| crystal | space group | method | formation energy [eV atom⁻¹] |
|---|---|---|---|
| CaMgC | P4/nmm | r2SCAN+rVV10 | 0.17 |
| RbHClF | Pmn21 | DFT-r2SCAN | -1.95 |
| Nb2CCl2 | R-3m | r2SCAN+rVV10 | -1.16 |
| YMgAl | P-62m | DFT-r2SCAN | -0.36 |
| La3YSb2 | P-4m2 | DFT-r2SCAN | -1.01 |
| TlPt2S3 | P-3m1 | DFT-r2SCAN | -0.55 |
| Ba2SbI | P63/mmc | r2SCAN+rVV10 | -1.66 |
| CaPbSb2I4 | P3m1 | r2SCAN+rVV10 | -0.92 |
| Lu2Ni2Zn15 | R-3m | DFT-r2SCAN | -0.23 |
| (HF)3(NF3) | P1 | r2SCAN+rVV10 | -1.21 |
| HgCdI4 | Pban | vdW-DF-cx | -0.38 |
| PdPb2 | Fm-3m | DFT-PBE | -0.17 |